Simulation summary

ordered In0.125Ga0.375Al0.5Sb0.875As0.125 in P1, No. 1 / PET-OMAD-S (machine-learned potential) / longitudinal wave velocity of the polycrystalline aggregate: 4.165 km/s / aggregate shear-wave velocity V_S: 2.345 km/s / Debye temperature from elastic constants: 253.6 K
Cr5Os2S8W in P1, No. 1 / GGA-PBEsol / longitudinal wave velocity of the polycrystalline aggregate: 5.907 km/s / aggregate shear-wave velocity V_S: 3.109 km/s / Debye temperature from elastic constants: 432.1 K
L12-ordered AgCu3 / EAM (force field) / longitudinal wave velocity of the polycrystalline aggregate: 4.753 km/s / aggregate shear-wave velocity V_S: 2.289 km/s / Debye temperature from elastic constants: 323.6 K
Pd3PtSi4 in Pm, No. 6 / GGA-PBEsol / longitudinal wave velocity of the polycrystalline aggregate: 5.542 km/s / aggregate shear-wave velocity V_S: 2.851 km/s / Debye temperature from elastic constants: 388.7 K
Al3Ga2InP6 in C2, No. 5 / GGA-PBEsol / longitudinal wave velocity of the polycrystalline aggregate: 6.455 km/s / aggregate shear-wave velocity V_S: 3.625 km/s / Debye temperature from elastic constants: 434.9 K
silver tetracyanoborate in P-43m, No. 215 / GGA-PBEsol / longitudinal wave velocity of the polycrystalline aggregate: 4.894 km/s
AlGaSSeTe in Cc, No. 9 / WC / longitudinal wave velocity of the polycrystalline aggregate: 3.435 km/s / aggregate shear-wave velocity V_S: 2.074 km/s / Debye temperature from elastic constants: 228.8 K
Ca2Y4AlGaO2 in I4/mmm / HSE / longitudinal wave velocity of the polycrystalline aggregate: 5.908 km/s / aggregate shear-wave velocity V_S: 3.614 km/s / Debye temperature from elastic constants: 430.3 K
ordered In0.3Ga0.5Al0.2As0.2Sb0.8 in Pm, No. 6 / PET-OMat-S+D3(BJ) (machine-learned potential) / longitudinal wave velocity of the polycrystalline aggregate: 3.928 km/s / aggregate shear-wave velocity V_S: 2.144 km/s / Debye temperature from elastic constants: 230.4 K
Al4Sb3P in P-43m / r²SCAN / longitudinal wave velocity of the polycrystalline aggregate: 5.339 km/s / aggregate shear-wave velocity V_S: 3.055 km/s / Debye temperature from elastic constants: 337.0 K
B1 scandium monosulphide / PET-OMat-S (machine-learned potential) / longitudinal wave velocity of the polycrystalline aggregate: 6.471 km/s / aggregate shear-wave velocity V_S: 3.329 km/s / Debye temperature from elastic constants: 425.1 K
Ba2HgIn in Immm, No. 71 / MACE-MPA-0 (machine-learned potential) / longitudinal wave velocity of the polycrystalline aggregate: 2.723 km/s / aggregate shear-wave velocity V_S: 1.601 km/s / Debye temperature from elastic constants: 157.1 K